crystal & symmetry & theory & ε∞ & refractive index & linear birefringence & reflectivity below the band gap & electronic dipole polarizability [Å³ per formula unit] \\
\hline
NbAgCs2Se4 & Fddd & HSE06 & 4.28 & 2.07 & 0.257 & 0.121 & 34.4 \\